Computed values

Fe6W2SiGe3 in I4mm ((001) biaxial strain, ε = +1.2%) was studied in PBEsol, where its atomic volume equals 11.8 Å3/atom. PtSnO4 in P2/m was studied in DD-RSH-CAM, where its calculated minimum direct band gap equals 2.311 eV. Within HSE06, cubic BaSnO3 in Pm-3m is found to have a calculated bandgap of 2.49 eV. In experiments on it, the band gap is 3.1 eV (perovskite). SnGe3S4 in Pmmm (at 1.5 GPa) was studied in LDA, where its atomic volume equals 19.3 Å3/atom. carbon monoxide in Pnma was studied in LDA, where its me* equals 1.73 m_e. CaIn5O8 in F-43m was studied in MS2, where its DOS within ~0.4 eV of EF equals 0.084 states/eV per atom. Within PET-OMAD-S (machine-learned potential), Ge3Si2C in P3m1 is found to have an atomic volume of 18.0 Å3/atom. Within SevenNet-l3i5 (machine-learned potential), Fe7Cu in Fm-3m is found to have an atomic volume of 11.9 Å3/atom.